1. antifluorite disodium telluride: r2SCAN with spin-orbit coupling ΔSO (r2SCAN+SOC) 0.744 eV, VB-edge spin splitting Δv from r2SCAN 0.000 meV, Rashba parameter at the VBM (r2SCAN) 0.00 eV Å, r2SCAN spin splitting at the conduction band minimum 0.000 meV, CBM Rashba splitting parameter calculated with r²SCAN 0.00 eV Å
2. Sr2HgAs2 (Cmc21): r2SCAN with spin-orbit coupling ΔSO (r2SCAN+SOC) 0.229 eV, VB-edge spin splitting Δv from r2SCAN 3 meV, Rashba parameter at the VBM (r2SCAN) 0.33 eV Å, uniaxial share of the spin texture around the valence band maximum, calculated with r2SCAN 76 %, overall single-axis fraction of the VBM spin texture (r2SCAN) 73 %